First-principles data

amorphous SiO2 film surface with an areal OH density of 4.1/nm², H2 adsorbed on a full inhibitor layer of benzotriazole (bound by benzotriazole + OH* → C6H4N3* + H2O; 2.1 per nm²), 1.45 nm² cell | r2SCAN+rVV10 (remark: this method missed its lab check on layers' densities and losses; one patch of a glass that a learned potential made; the slab has a lower form) | adsorption energy for molecular (undissociated) adsorption, negative if favorable: -0.06 eV